First-principles data

Compound	Symmetry	Case	Theory	Remark	Vacuum work function [eV]
Pt3AgCu8	-	(001)-oriented slab, ~13 Å thick ({111} of the parent cubic lattice)	r²SCAN	-	4.85
LaAuIn	-	(001)-oriented slab, about 12 Å thick, orientation given in the ordered crystal's axes, with strontium in place of the outermost lanthanum	HSE06	-	2.72
Co2PtNi3Al6(100) surface	P2/m, #10	film 18.3 angstroms in thickness	HSE06	doubtful	4.75
Y2FeC2(010) surface	C2/m, #12	film 10.0 angstroms in thickness	PBEsol	-	3.45
NbMoN2(11-20) surface	P63/mmc, #194	film 4.3 angstroms in thickness	PBEsol	-	3.86
HfGe(001) surface	Fm-3m, #225	film 16.1 angstroms in thickness	optB88-vdW	-	4.55
Hf3CSb(100) surface	Cmcm, #63	film 7.0 angstroms in thickness	rev-vdW-DF2	-	3.55
Ba3Pd2Zn4	C2/m	(110) surface, 8.3 Å film	r²SCAN	-	2.75
PdNiIn3(11-20) surface	P-3m1, #164	film 6.7 angstroms in thickness	r²SCAN	-	4.39
VTlF2	-	(11-20)-oriented slab, ~10 Å thick, indexed on the ordered crystal's axes	WC	-	2.79
Zr2TiIr2In3(010) surface	Amm2, #38	film 6.4 angstroms in thickness	LDA	-	3.91
VTaCSe2	P3m1	sheet, 1 layer	HSE06+D3(BJ)	doubtful	4.88
Rh2B(001) surface	Pnnm, #58	film 6.3 angstroms in thickness	HISS+SOC	-	4.92
FeB-type LaSi(001) surface	Pnma, #62	film 6.0 angstroms in thickness	r²SCAN	-	2.99
Nb4N5(110) surface	I4/m, #87	film 4.8 angstroms in thickness	PBEsol	-	3.58
ScNiSn(10-10) surface	P-62m, #189	film 6.2 angstroms in thickness	HSE06	-	3.70
Ti3Cr2N5(001) surface	Immm, #71	film 7.3 angstroms in thickness	r²SCAN	-	3.33
Ti2AgAl3	P3m1	(11-20) surface, 7.3 Å film	HSE06	-	3.78
La2PdAl6(10-10) surface	P-3m1, #164	film 15.7 angstroms in thickness	r²SCAN	-	3.05
LaPd2SbP(100) surface	P4/nmm, #129	film 8.9 angstroms in thickness	r2SCAN+SOC	-	4.14
Ti4VFe5	P4/mmm	(110) surface, 8.2 Å film	r²SCAN	doubtful	4.51
Pd2NiSn4(10-11) surface	R-3m, #166	film 7.2 angstroms in thickness	PBEsol	-	4.31
Sc3Ta2NbC6	-	(010)-oriented slab, ~14 Å slab cut parallel to {11-20} of the hexagonal parent structure, with Hf occupying the outermost Sc sites	HSE06	-	3.95
IrNi5(010) surface	Cm, #8	film 6.4 angstroms in thickness	PBEsol	-	4.75
La5IrGa2(100) surface	Pbam, #55	film 19.8 angstroms in thickness	r²SCAN	-	2.44
Y2Au2Sn(100) surface	P42/mnm, #136	film 11.7 angstroms in thickness	r²SCAN	-	3.44
Nb2IrAl3	P63/mmc	(10-10) surface, 13.4 Å film	r2SCAN+SOC	-	3.93
LaIrSn(10-10) surface	P-62m, #189	film 19.3 angstroms in thickness	SG4	-	2.73
Mg2Ag3In(11-20) surface	P-3m1, #164	film 9.4 angstroms in thickness	r2SCAN+D3(BJ)-ATM	-	4.12
La3Pd2Si2N3(100) surface	I4/mmm, #139	film 3.9 angstroms in thickness	r²SCAN	-	2.65
La2Ru2Ga2C	-	(100)-oriented slab, ~13 Å thick, indexed on the ordered crystal's axes	HSE12s+SOC	-	3.62
Ta2Pd3(110) surface	I4/mmm, #139	film 6.0 angstroms in thickness	PBEsol	-	4.53